compound  system  functional  remark  result
Pca2_1 Hf₀.₅Zr₀.₅O₂ (101) slab in vacuum (4 cation layers)  polar axis c, Hf and Zr in alternate planes, with 1 × (F⁻ added on the positive face and O replaced by F on the negative face) per 37 Å² cell  r²SCAN+rVV10  not checked against measurements; the bare film is only metastable  energy change from the bare film (per pair of charges put on the faces, taking up HF and giving off H2O, negative if favorable) -3.749 eV; change in ionisation energy from the bare film (from the bulk band edge, mean of both faces) 1.29 eV
gas-phase ion-pair formation e⁻ + Ti(NMe2) → Ti⁻ + NMe2⁺ (rearranged) + e⁻  -  B2GP-PLYP-D3(BJ)//ωB97X-D3(BJ)  not checked against measurements; a ground state's spin is unsure  thermochemical threshold energy at 0 K 8.59 eV
an O vacancy near the interface of orthorhombic HfO2(100) on amorphous Al2O3  2.8 Å into the orthorhombic HfO2 from interface 2, at a site bonded to 4 Hf, Fermi level at the VBM of orthorhombic HfO2, against O2 molecules  HISS  one site in one model; a nearby site is lower; a lower state of another sort isn't counted; not checked against measurements  formation energy (charge +2) -2.18 eV
non-crystalline In-Zn oxide of metal composition In:Zn = 1:2  O atom (bonded to 3 In; 3.70 Å from the defect) at an O vacancy (charge 0; the missing O was bonded to 2 In and 2 Zn; nearest metals In at 1.8 Å, Zn at 1.8 Å, Zn at 2.5 Å, In at 2.7 Å and Zn at 3.1 Å)  r2SCAN  such values missed their lab check; a learned potential made the glass  quadrupole coupling C_Q of ¹⁷O 3.64 MHz; field-gradient asymmetry η 0.74
non-crystalline In-Zn oxide of metal composition In:Zn = 2:1  O atom (bonded to 3 In and 1 Zn; 3.94 Å from the defect) at an O vacancy (charge 0; the missing O was bonded to 3 In; nearest metals In at 1.6 Å, In at 2.0 Å, In at 2.4 Å, Zn at 3.1 Å and In at 3.5 Å)  r2SCAN  such values missed their lab check; a learned potential made the glass  quadrupole coupling C_Q of ¹⁷O 1.74 MHz; field-gradient asymmetry η 0.81
N on O's site near the interface of amorphous HfO2 on amorphous InGaZn4O7  0.7 Å into the amorphous HfO2 from interface 2, at a site bonded to 3 Hf, Fermi level at the VBM of amorphous InGaZn4O7, against N2 molecules and O2 molecules  HISS  one site in one model; includes a wider rearrangement of the stack; not converged with the cell's size; its depth differs with its charge; not checked against measurements  formation energy (charge +5) -8.06 eV; formation energy (charge +3) -2.52 eV
non-crystalline In-Ga oxide of metal composition In:Ga = 2:1  O atom (bonded to 3 In and 1 Ga; 3.90 Å from the defect) at interstitial H (charge -1; as H on metal; nearest metals In at 1.8 Å, In at 2.0 Å, In at 3.0 Å, In at 3.4 Å and Ga at 3.5 Å)  HSE06 on r²SCAN geometries  such values missed their lab check; a learned potential made the glass; usually not the lowest form at this charge; includes a lasting rearrangement of the glass  quadrupole coupling C_Q of ¹⁷O -3.28 MHz
unsupported 6-cation-layer ZrO₂ (101) slab cleaved from the tetragonal P42/nmc phase  indexed on a 3.6 × 3.6 × 5.2 Å cell, 1×2 cell, bare, doped with 2 Al for Zr and 1 O vacancy per 91 Å² cell, dopants in the second cation layer  r²SCAN+rVV10  not checked against measurements; includes a move of the O vacancy to the surface; the k-mesh can miss a band edge  ionisation energy (face near the dopants) 6.79 eV; ionisation energy (far face) 7.31 eV; electron affinity (face near the dopants) 2.32 eV; electron affinity (far face) 2.85 eV; calculated band gap (counting any surface states) 4.5 eV